DFT results

formula, space group, theory, remark, result
rhombohedral CrV₄, R-3m, SCAN, -, density of states within about 0.2 eV of the Fermi level 1.366 states/eV per atom
orthorhombic FeMnGe, Pmmn, LDA, -, lowest optical phonon at the zone centre (negative if imaginary) 93.19 cm⁻¹
tetragonal CoCrCaC₂, I-4m2, PET-OMat-S (machine-learned potential), without LO-TO splitting, highest zone-center phonon 584 cm⁻¹
trigonal AlInN₂, P3m1, SCAN, -, volume 12.9 Å³ per atom